Calculated properties

Crystal; Symmetry; Case; Functional; Remark; Result
tetragonal Al2 Mg1 Se4; P-42m; -; r2SCAN+rVV10; -; ΔEf -1.13 eV/atom
trigonal Cs1 F13 Zr3; P-3m1; -; r2SCAN+rVV10; -; K0 49 GPa
orthorhombic Ag1 O5 V2; Pnma; -; r2SCAN+U; the magnetic order is undecided; magnetic moment 0.12 μB per atom
hexagonal Al1 Se3 Ti1; P63/mmc; -; r2SCAN+rVV10; the magnetic order is undecided; "maximum local moment m_max 0.78 μ_B; magnetization 0.10 T; Fermi-level spin polarization magnitude 79 %; FM stabilisation energy against the most favourable competing order 0.0 meV per magnetic atom"
tetragonal Ba3 Nb4 O15 Ru1; P4/mbm; -; DFT (r2SCAN); -; K0 171 GPa
monoclinic Ce4 Os3; C2/m; -; DFT (r2SCAN); -; K0 106 GPa
monoclinic O5 Pt1 Sc1 Tm1; Cm; -; DFT (r2SCAN); -; atomic volume 11.9 Å³ per atom
orthorhombic In1 O5 Sb1 Sr1; P212121; treated as non-magnetic; DFT (r2SCAN); -; ΔEf -2.14 eV/atom